RuC4O4I2 (C2/c) by r2SCAN with spin–orbit coupling => valence-band spin splitting 0.00 meV, linear-in-k valence-band spin-splitting parameter 0.00 eV Å, spin splitting ΔCB 0.00 meV, conduction band spin splitting parameter αc 0.00 eV Å
AuNb3 (Pm-3n) by r2SCAN meta-GGA => Bader volume averaged over Nb sites 16.1 Å³, Bader volume averaged over Au sites 22.7 Å³
Cu4Pd3Zr2 (C2/m) by r2SCAN meta-GGA => enthalpy of formation -0.39 eV atom⁻¹
CoPbRb2O4 (I-4) by HSE06 hybrid DFT => theoretical Eg^dir 1.37 eV, theoretical band gap including spin-orbit coupling 1.14 eV
Co3ZrB2 (R-3m) by r2SCAN meta-GGA => elastic constant C11 509 GPa, elastic constant C12 146 GPa, elastic constant C13 144 GPa, elastic constant C33 471 GPa, elastic constant C44 122 GPa, elastic constant C14 -10.5 GPa
Hg4MgSc2Li (R-3m) by r2SCAN meta-GGA => reflectance trough wavelength 540 nm, reflectivity at the dip wavelength 43 %
ordered YSb0.8As0.2 (I4/mmm) by r2SCAN+rVV10 => g(EF) 0.11 per eV per atom
Rh19Ca5P12 (P-62m) by r2SCAN meta-GGA => (ρλ)_max (worst transport axis) 73.6 ×10⁻¹⁶ Ω m²